DFT results

Pb₄MgS₃Se₂ in Cm, shear strain of +1.5% between the [001] and [010] directions / PBE / reciprocal of the direction-averaged inverse hole effective mass 0.225 m₀ / energy relative to the unstrained structure 0.647 meV/atom / shear stress τ 0.518 GPa
Mg2Zn5O7 in Cm, +2.4% biaxial strain in the (001) plane, other dimensions held / PBEsol / reciprocal of the direction-averaged inverse hole effective mass 0.610 m₀ / energy relative to the unstrained structure 12.27 meV/atom / mean biaxial stress (tension positive) 6.902 GPa